Q: What does r2SCAN+rVV10 give for trigonal In₂As₂TeSSe₄ in P3m1 (1/1 superlattice)?
A: The formation enthalpy is -0.33 eV per atom.

Task: estimate the DFT (r2SCAN) result for tetragonal Zn₂TeSe in I4̄2d.
Answer: electron effective mass 0.12 m_0